DFT results

With LDA, we obtain for boron-doped wurtzite AlN (25% of cation sites) with dopants filling consecutive basal planes in turn (Al36B12N48 supercell, zero stress) (remark: the same calculation in r2SCAN+rVV10 missed its lab check) an electromechanical coupling coefficient k_t² of 6.2 %.
Calculations on the decomposition of adsorbed SiHCl3 to adsorbed SiCl3 and adsorbed H on silicon-terminated HfSi(210) (indexed with b < c < a) with harmonic transition-state theory on optB88-vdW//rev-vdW-DF2 (remark: the same calculation in rev-vdW-DF2 missed its lab check on barriers; it probably has a faster way to split) yield a base-10 logarithm of the forward reaction rate constant in s⁻¹ at 200 °C of 12.6, a base-10 logarithm of the forward reaction rate constant in s⁻¹ at 300 °C of 12.6, a base-10 logarithm of the forward reaction rate constant in s⁻¹ at 400 °C of 12.6, a log10 of the reverse reaction rate per site in s⁻¹ at unit coverages and 300 °C of 8.6 and a log10 of the reactive sticking probability at 300 °C of 0.0.
With GGA-PBEsol, we obtain for rutile TiO2 with 2 Ga for Ti and 1 O vacancy in 8 formula units (lowest arrangement found, (110) film at +2% biaxial strain, space group P1, the ideal rutile cell's axes a ≤ b, single domain at 0 K and fixed strain) (remark: the same calculation in r2SCAN+rVV10 missed its lab check; for one orientation of the dopants; the cell is polar, so this may be a frozen ferroelectric's response; undoped rutile TiO2 comes out much too soft) a mean static relative permittivity of 59.1, a static out-of-plane permittivity of 59.5, an ε_a(0) of 44.1, a static ε_r along b of 60.9 and a total (ionic + electronic) dielectric constant in the c direction of 72.2.
With optB88-vdW//rev-vdW-DF2, we obtain for the reaction Ti(CH3CH(CH2)CH3)Br3* → Ti(CH3C(CH2)CH3)Br3* + H* on Al-terminated γ-TiAl(110) (remark: the same calculation in rev-vdW-DF2 missed its lab check; further bonds break past the saddle) a forward barrier E_a,fwd, referenced to the adsorbed reactant of 0.81 eV.
Calculations on the gas-phase reaction BiCl2(SH) → BiCl2 + SH with PBE0-D3(BJ) yield a reactant Bi-S distance to the leaving group of 2.497 angstrom, a sum of Wiberg-Mayer bond orders to the leaving ligand of 0.98, a relaxed force constant of the bond that breaks of 172 N/m, a Q_Bader(L), L = leaving ligand, reactant geometry of -0.35 e and a vertical bond dissociation energy, electronic energy only of 253 kJ/mol.
Calculations on an S vacancy near the interface of an amorphous HfO2 layer on a WS2 monolayer (1.5 Å into monolayer WS2 from interface 1, site bonded to 3 W) with TASK (remark: one site in one model; the same calculation in HSE06 missed its lab check) yield an effective correlation energy U_eff at charge state -1 of 0.61 eV.
Calculations on CH3NH2(ads) → CH2NH2(ads) + H(ads) on NiSi(010) (Ni/Si termination, b < a < c) with harmonic transition-state theory on r²SCAN+rVV10//rev-vdW-DF2 (remark: the same calculation in rev-vdW-DF2 missed its lab check on barriers) yield a base-10 logarithm of the forward reaction rate constant in s⁻¹ at 200 °C of -1.3, a base-10 logarithm of the forward reaction rate constant in s⁻¹ at 300 °C of 1.1, a base-10 logarithm of the forward reaction rate constant in s⁻¹ at 400 °C of 2.8, a log10 of the reverse reaction rate per site in s⁻¹ at unit coverages and 300 °C of -3.9 and a log10 of the reactive sticking probability at 300 °C of -2.1.
With r²SCAN-D4//ωB97X-D3(BJ), we obtain for gas-phase negative ion formation via e⁻ + TiOF2 → TiF2⁻ + O (remark: not checked against measurements) a thermodynamic energy threshold E_thr at 0 K of 6.12 eV.
Calculations on a surface Ru atom (bonded to 6 Al and 4 Ru, and to O of the adsorbate; level with the adsorbate-free surface's top heavy atom) beside intact adsorbed EtCOOH on clean (110)-oriented RuAl surface (adsorbed at an areal density of 1.00/nm²) with r²SCAN on r²SCAN+rVV10 geometries yield a Ru Bader charge (ground state) of -1.53 e and a final-state partial charge on Ru from Bader analysis, including the charge of the core hole of -1.40 e.
With rev-vdW-DF2, we obtain for a single W adatom on bare TiN(100) (remark: the same calculation in r2SCAN+rVV10 missed its lab check on metal adatoms) an E_b of the adatom relative to the free atom (negative = bound) of -3.990 eV.
Calculations on Si-Si oxidation in the Si(SiH3)(OH)2-SiH3 silicon cluster model by H2O2(aq) (reactants plus 3 explicit H2O, etchant conc. 1 M, multistep oxidative route) with DLPNO-CCSD(T)/CBS//B3LYP-D4 plus ωB97M-V/SMD solvation (remark: this method missed its lab check; in ωB97M-V/SMD it lies below a neighboring minimum, so is no barrier from that side) yield a ΔG‡(TS1) vs. separated reactants (Si–O formation + H transfer, 25 °C) of 79.0 kJ/mol.
With LAK on r²SCAN geometries, we obtain for an O atom (bonded to 4 In at 2.10 to 2.21 Å) (the lower in coupling of 2 such) in In2O3 in the amorphous phase (quenched, defect-free, sample ID 4) (remark: such values missed their lab check; a learned potential made the glass) a nuclear quadrupole coupling constant C_Q of ¹⁷O of -1.88 MHz.
Calculations on the etch step *OH + *OH → *O + H2O(g) (H2O forming from OH and a neighbouring OH; once the site has reacted with 2 HCl) on wurtzite-type ZnO(10-10), clean surface (1.34 nm² supercell) with HSE06-D3(BJ)//r²SCAN+rVV10 (remark: not checked against measurements; the initial surface may have a lower form) yield an E_rxn to the isolated products of 2.24 eV and a reaction energy to the adsorbed products, before desorption of 1.00 eV.
Calculations on the band of the rock of NH2 bonded to Si (7 modes per cell) at the reacting site before the step N-H* + MoCl5 → N-MoCl4* + HCl on β-Si3N4(0001) covered with NH2 (6.0 nm⁻²) and NH (6.0 nm⁻²) (1.5 nm² surface cell) with GGA-PBEsol (remark: not checked against measurements) yield an I_IR per cell (E ⊥ surface) of 5.1 km/mol.
Calculations on a substitutional W impurity at the Ta site in hexagonal TaN [P-6m2] with RPBE on r²SCAN geometries (remark: not checked against measurements) yield a solution energy of W relative to bulk W and bulk Ta of 1.62 eV.
With r²SCAN+rVV10, we obtain for HF adsorbed on bare zinc-blende ZnS(110) (not dissociated, surface concentration 0.82E14 cm-2) a minimum F-Zn distance between adsorbate F and surface Zn of 2.24 angstrom, a length of the shortest F-H···S H-bond, measured from the adsorbate H atom to the acceptor of 2.12 angstrom and a largest F-H bond length change, adsorbed minus free molecule of 0.038 angstrom.